Simulation summary

Formula & Case & Theory & Remark & Result \\
\hline
amorphous phase of In-Ga-Zn-O with 3:2:1 cation stoichiometry & 102 O atoms, defect-free, melt-quenched sample 5 & r²SCAN & such values missed their lab check; a learned potential made the glass & mean absolute ¹⁷O quadrupolar coupling constant C_Q over all sites 3.61 MHz; site-averaged magnitude of the ¹⁷O NMR quadrupolar coupling C_Q (48 sites with 3 metal atoms in the first coordination shell) 4.78 MHz; site-averaged magnitude of the ¹⁷O NMR quadrupolar coupling C_Q (51 sites with 4 metal atoms in the first coordination shell) 2.58 MHz; site-averaged magnitude of the ¹⁷O NMR quadrupolar coupling C_Q (3 sites with 5 metal atoms in the first coordination shell) 2.46 MHz \\
amorphous phase of In-Ga-Zn-O with 1:2:1 cation stoichiometry & 99 O atoms, defect-free, melt-quenched sample 7 & HSE06 on r2SCAN geometries & such values missed their lab check; a learned potential made the glass & mean absolute ¹⁷O quadrupolar coupling constant C_Q over all sites 4.22 MHz; site-averaged magnitude of the ¹⁷O NMR quadrupolar coupling C_Q (58 sites with 3 metal atoms in the first coordination shell) 5.32 MHz; site-averaged magnitude of the ¹⁷O NMR quadrupolar coupling C_Q (40 sites with 4 metal atoms in the first coordination shell) 2.68 MHz \\
amorphous oxide of In and Ga in the atomic ratio 1:1 & 108 O atoms, defect-free, melt-quenched sample 6 & r²SCAN & such values missed their lab check; a learned potential made the glass & mean absolute ¹⁷O quadrupolar coupling constant C_Q over all sites 3.92 MHz; site-averaged magnitude of the ¹⁷O NMR quadrupolar coupling C_Q (74 sites with 3 metal atoms in the first coordination shell) 4.60 MHz; site-averaged magnitude of the ¹⁷O NMR quadrupolar coupling C_Q (34 sites with 4 metal atoms in the first coordination shell) 2.44 MHz \\